Simulation summary

At the LAK on r²SCAN geometries level, an O atom (bonded to 2 In and 1 Ga; 2.79 Å from the defect) at interstitial H (charge +1; as a hydroxyl; nearest metals Ga at 2.4 Å, Ga at 2.6 Å, Zn at 2.7 Å, Zn at 2.9 Å and In at 3.2 Å) in low-density a-InGaZnO4 model with ρ = 4.75 g·cm⁻³ (remark: such values missed their lab check; a learned potential made the glass) shows a quadrupole coupling C_Q of ¹⁷O of 4.60 MHz.